Calculated properties

## ordered W0.5Mo0.5O3 [Amm2], +1% biaxial strain in the (001) plane
DFT (PBEsol) results
E(ε) − E(0): 2.477 meV atom⁻¹
mean in-plane normal stress in the tension-positive convention: 2.853 GPa

## TiSnBa2O6 [P4/mmm], at 2 GPa
DFT (PBEsol) results
remark: doubtful
directional harmonic mean hole mass ⟨1/m_h*⟩⁻¹: 1.144 m0

## GaAl3O6 [R-3], +2% biaxial strain in the (0001) plane
DFT (PBEsol) results
cell volume per atom: 9.7 A^3/atom

## ordered W0.5Mo0.5Sb [P-6m2]
DFT (PBE) results
N(E) within ~0.2 eV of E_F: 0.515 states/eV per atom
mean Fermi velocity ⟨v_F⟩: 4.983 10⁵ m/s

## AlAgCo2 [P-6m2]
EAM (force field) results
polycrystalline shear modulus in the Voigt-Reuss-Hill approximation: 45.97 GPa
aggregate Young's modulus Y (VRH): 123.0 GPa
elastic stiffness constant C11: 199.4 GPa
elastic stiffness constant C12: 108.2 GPa
elastic stiffness constant C13: 82.12 GPa
elastic stiffness constant C33: 199.9 GPa

## sulvanite copper niobium sulfide [P-43m], on the lattice of Cu3VS4
hybrid DFT (HSE06) results
calculated electronic band gap: 2.65 eV

## Tl3Eu7C2 [Cmmm]
PBE+U results
lattice parameter a: 5.354 angstrom
lattice parameter b: 26.54 angstrom
lattice parameter c: 5.114 angstrom

## Zn2CdMgO4 [Cm]
DFT (PBE) results
heat of formation: -1.59 eV per atom

## AlYLu2O6 [I4/m]
TPSS results
average electron effective mass: 0.33 m0

## ZnCoOTe [R3m], +1% biaxial strain in the (0001) plane
DFT (PBE) results
cell volume per atom: 17.1 A^3/atom

## ReSnSe4 [P-3m1], at 2 GPa
rev-vdW-DF2 results
cell volume per atom: 22.2 A^3/atom

## Sn2K2Se5 [C2/c]
DFT (PBEsol) results
directional harmonic mean hole mass ⟨1/m_h*⟩⁻¹: 0.996 m0

## PbTiO3 (lead titanate) [R3m]
GW (G₀W₀@LDA) results
calculated smallest direct gap: 3.691 eV

## zinc-blende CdS [F-43m]
PBEsol+D3(BJ) results
optical birefringence (extraordinary minus ordinary): 0.000
observed: CdS (P63mc): size of the birefringence = 0.017 (single crystal, at 1400 nm)

## SnZrBa2O6 [Fm-3m]
SevenNet-l3i5 (machine-learned potential) results
cell volume per atom: 15.0 A^3/atom

## Al2PSb [R3m], at 2 GPa
HSE06@PBE results
calculated smallest direct gap: 1.149 eV

## Cd3SSe2 [Immm]
DFT (PBE) results
mass per unit volume: 6.443 g cm⁻³
average nearest-neighbor distance: 2.794 angstrom
lattice parameter a: 3.992 angstrom
lattice parameter b: 5.665 angstrom
lattice parameter c: 12.02 angstrom
average nearest-neighbor distance at the 6-coordinate Cd site: 2.830 angstrom

## Zn2HgCdTe4 [R3m], +0.75% biaxial strain in the (0001) plane
DFT (PBEsol) results
strain perpendicular to the (0001) plane: -0.542 %

## CdPbSeTe [R3m], -3% uniaxial strain along [11-20]
DFT (r2SCAN) results
average transverse strain: 1.044 %

## NbMoSe4 [P-6m2]
PBE+D3(BJ) results
cell volume per atom: 20.4 A^3/atom

## MgZn3S4 [Cm]
DFT (PBEsol) results
mass per unit volume: 3.609 g cm⁻³
average nearest-neighbor distance: 2.334 angstrom
lattice parameter a: 14.22 angstrom
lattice parameter b: 3.836 angstrom
lattice parameter c: 6.654 angstrom
angle β between the conventional lattice vectors a and c: 117.8 deg

## CsPbFBr2 [P4/mmm], -2.25% uniaxial strain along [110]
GLLB-SC results
directional harmonic mean hole mass ⟨1/m_h*⟩⁻¹: 0.217 m0

## ZnHgSSe [P4/mmm]
PBE+D3(BJ) results
N(E) within ~0.2 eV of E_F: 0.295 states/eV per atom
mean Fermi velocity ⟨v_F⟩: 6.382 10⁵ m/s

## SrSnO3 (strontium stannate) [Imma], at 7.5 GPa
DFT (PBE) results
mass per unit volume: 6.430 g cm⁻³
average nearest-neighbor distance: 2.137 angstrom
d_min(Sn–any atom): 2.057 angstrom
observed: SrSnO3 (perovskite, Pnma) at ambient pressure: density = 6.434 g/cm³ (from unit-cell volume)